Calculated properties

tetragonal Ca$_{2}$Pd$_{3}$AgSn$_{4}$ (#115) by r2SCAN meta-GGA (remark: doubtful: the k-mesh, or the interpolation on it, may be too coarse) => DOS near E$_{F}$ (about ±0.2 eV) 0.420 states/eV per atom